Task: estimate the HSE06+D3 result for a sheet of HgPtCl6 (space group C2/m) (1 layer).
Answer: cleavage energy 0.18 J m⁻²

Task: estimate the hybrid DFT (HSE06) result for magnesium cadmium copper silicide (MgCdCu3Si) (space group P63mc, no. 186) (remark: doubtful: it includes the strain energy of another functional's geometry).
Answer: mixing energy relative to Mg2Cu3Si and Cd2Cu3Si in the P63/mmc structure -11.18 meV per atom

Q: What does hybrid DFT (HSE06) give for the (11-20) surface of BaMnPtO6 (space group P312) (10.2 Å film)?
A: The calculated bandgap energy is 1.24 eV.

Q: What does DFT-PBEsol give for the RuAsSe(001) surface (space group P21/c, no. 14) (5.7 Å film)?
A: The work function φ is 4.96 eV.

Q: What does PBEsol+DMFT give for a neutral F vacancy (site 8 of 10) in ZnCrSF5 (space group P1, no. 1) (32-atom cell)?
A: The maximum long-time d-shell magnetic moment in the paramagnetic phase is 3.198 Bohr magnetons and the max. d-shell μ_inst is 3.312 Bohr magnetons.

Task: estimate the hybrid DFT (HSE06) result for an As-on-S substitution (next to 5 Pb and 1 Sn) in lead tin sulfide (Pb4SnS5) (space group C2/m, no. 12) (1 in 15) (remark: doubtful).
Answer: substitution energy E_sub 1.52 eV

Task: estimate the DD-r2SCANH result for ordered Sn0.75Si0.25O2 (space group Immm, no. 71).
Answer: calculated bandgap energy 4.39 eV

Task: estimate the DFT-PBEsol result for B substituting for Si in CdSiAs2 (space group P-4m2) (1 in 8).
Answer: substitution energy E_sub 1.07 eV

Task: estimate the DFT-PBEsol result for a neutral Mo-on-N antisite defect (next to 2 Hf and 3 Mo) in hafnium molybdenum nitride (HfMoN2) (space group P-6m2, no. 187) (32-atom cell).
Answer: electronic DOS in a window of about ±0.4 eV centered on the Fermi energy 0.466 states/eV per atom

Q: What does DFT (r2SCAN) give for the (110) surface of Nb4Ru5Zn (space group P4/mmm) (6.7 Å film)?
A: The work function φ is 4.58 eV.

Task: estimate the DFT-PBEsol result for a neutral Pd vacancy in intermetallic YRhPdIn (space group F-43m, no. 216) (32-atom cell, from the pure elements).
Answer: energy of formation 0.97 eV

Task: estimate the OFR2 result for Fe substituting for Cu in Cu3AsS4 (space group P-43m) (1 in 12).
Answer: electronic DOS in a window of about ±0.4 eV centered on the Fermi energy 0.360 states/eV per atom, spin polarization P close to the Fermi level 4.14 %, net spin magnetisation per cell 3.74 Bohr magnetons and largest on-site spin moment 3.058 Bohr magnetons

Q: What does MACE-MPA-0+D3(BJ) (machine-learned potential) give for ordered Mg0.25Zn0.5Hg0.25Te (space group I-4, no. 82)?
A: The modulus of rigidity (Hill average) is 15.48 GPa, the Young's modulus E in the Hill approximation is 41.74 GPa, the C11 is 57.31 GPa, the C12 is 39.98 GPa, the C13 is 40.14 GPa and the C33 is 56.24 GPa.

Q: What does TM give for intermetallic HoCuPb (space group P63mc, no. 186) (remark: doubtful: it includes the strain energy of another functional's geometry)?
A: The ΔEf is -0.38 eV per atom.

Task: estimate the hybrid DFT (HSE06) result for Sr substituting for Ba (site 2 of 2) in Ba3Sc2BiO9 (space group P-3m1) (1 in 6) (remark: doubtful).
Answer: substitution energy E_sub 0.18 eV

Q: What does r2SCAN-L give for Pb7S2Se2Te3 (space group P-1, no. 2)?
A: The calculated minimum direct energy gap is 0.741 eV.